{"formula": "LiNbO3", "sg": "C2/m", "xc": "r2SCAN meta-GGA", "E_f [eV atom⁻¹]": -2.72, "measured": "LiNbO3 (R3c): formation enthalpy -1338 kJ/mol"}
{"formula": "LiCa3Ag2As3", "sg": "Amm2", "xc": "DFT (PBE)", "E_f [eV atom⁻¹]": -0.89}
{"formula": "BaPtF4", "sg": "I4/mcm", "xc": "r2SCAN meta-GGA", "E_f [eV atom⁻¹]": -2.72}
{"formula": "Ir2FeAl", "sg": "Fm-3m", "xc": "r2SCAN meta-GGA", "E_f [eV atom⁻¹]": -0.61}
{"formula": "Rh3Zn4", "sg": "I4/mmm", "xc": "r2SCAN meta-GGA", "E_f [eV atom⁻¹]": -0.41}
{"formula": "K2TiTeO6", "sg": "R3", "xc": "DFT (PBE)", "E_f [eV atom⁻¹]": -1.92}
{"formula": "P4O8", "sg": "C2/c", "xc": "rev-vdW-DF2", "E_f [eV atom⁻¹]": -1.86}
{"formula": "Cs2La3YCl14", "sg": "P21/m", "xc": "r2SCAN+rVV10", "E_f [eV atom⁻¹]": -2.74}
{"formula": "K2RhTe2", "sg": "Immm", "xc": "r2SCAN+rVV10", "E_f [eV atom⁻¹]": -0.76}
{"formula": "orthorhombic CaMoO3", "xc": "r2SCAN+U", "E_f [eV atom⁻¹]": -2.63, "measured": "formation enthalpy -299.4 kcal/mol (298 K)"}
{"formula": "Cs6AuBiF2", "sg": "Fm-3m", "xc": "r2SCAN meta-GGA", "E_f [eV atom⁻¹]": -1.41}
{"formula": "Li2CO3", "sg": "P63/mcm", "xc": "HSE06 hybrid DFT", "E_f [eV atom⁻¹]": -1.90, "measured": "Li2CO3 (monoclinic, C2/c): formation enthalpy -1215.5 kJ/mol (298 K)"}
{"formula": "Np2O2Te", "sg": "I4/mmm", "xc": "DFT (PBE)", "E_f [eV atom⁻¹]": -2.23}
{"formula": "Ni(UO2)2(PO4)2·12H2O", "sg": "P-1", "xc": "r2SCAN+rVV10", "E_f [eV atom⁻¹]": -1.61}
{"formula": "Zn2Mo3O8", "sg": "P3m1", "xc": "r2SCAN+U", "E_f [eV atom⁻¹]": -1.78}
{"formula": "BaCdTe2", "sg": "I-42d", "xc": "r2SCAN+rVV10", "E_f [eV atom⁻¹]": -1.20}